Simulation summary

compound  system  functional  remark  log10 of the reaction probability per collision from the gas (300 °C, if the layer doesn't block it)
reaction Ru(CH2CHCH2)2(cod)* → Ru(CH2CHCH2)2* + cod* on Ru(0001) precovered with 7.5 CO per nm²  1.59 nm² cell, cod: 1,5-cyclooctadiene  harmonic transition-state theory on RPBE//rev-vdW-DF2  only an estimate, as no saddle converged; may be too fast, as any rise to the separated fragments isn't counted  -43.6